ordered Al0.25In0.75P0.5As0.5 in Fmm2 / PBE+D3(BJ) (remark: doubtful: it includes the strain energy of another functional's geometry) / E_mix (ref. In2PAs and Al2PAs, both P-4m2): 2.723 meV atom⁻¹
AlInPAs in I212121 / HSEsol (remark: doubtful: it includes the strain energy of another functional's geometry) / E_mix (ref. In2PAs and Al2PAs, both P-4m2): -2.112 meV atom⁻¹